Ag2CuSn in P21/m, +1.2% biaxial strain in the (001) plane
functional: LDA
remark: doubtful: the k-mesh, or the interpolation on it, may be too coarse
density of states within about 0.2 eV of the Fermi level: 0.265 states/eV per atom

In3PAsBi in Imm2, No. 44
functional: PBE
remark: doubtful: it includes the strain energy of another functional's geometry
energy of formation: -0.1 eV/atom

TiSnS4 in P2/m, No. 10
functional: PBE
density of states within about 0.4 eV of the Fermi level: 0.210 states/eV per atom

Li6CdIn5 in P3m1, No. 156
functional: MACE-MPA-0 (machine-learned potential)
lowest optical phonon at the zone centre (negative if imaginary): 29.69 cm⁻¹

BeZnS2 in P-6m2, No. 187
functional: LDA
energy of formation: -0.7 eV/atom

Zr2CuAuIn in Cmmm
functional: PBEsol
energy of formation: -0.4 eV/atom

ordered HfTe1.5S1.5, atomically thin sheet, isotropic in-plane strain of +3%
functional: PBEsol
mean distance to the nearest neighbour: 2.537 Å
height between the outermost atoms: 6.317 Å
shortest distance from S to its first shell of neighbours: 2.091 Å
longest distance from S to its first shell of neighbours: 2.567 Å

ordered Hf0.5Zr0.5S2 in P-4m2, No. 115
functional: PBEsol
mean electron mass: 0.48 m_e

HSnPO3, sheet, +0.75% uniaxial strain in its plane, at right angles to a shortest lattice vector
functional: r2SCAN
calculated smallest direct gap: 4.670 eV

Ni3Cu3Sn2 in R-3m, No. 166, at a pressure of 10 GPa
functional: PBE
change in volume: -6.078 %

tetragonal perovskite lead(II) titanate, ε = +2.4% along [100], all other strain components zero
functional: PBE
mean distance to the nearest neighbour: 1.997 Å
shortest distance from O to its first shell of neighbours: 1.739 Å
longest distance from O to its first shell of neighbours: 2.030 Å

WSTe, atomically thin sheet
functional: PET-OMat-S (machine-learned potential)
mean in-plane Young's modulus of the sheet: 103.2 N/m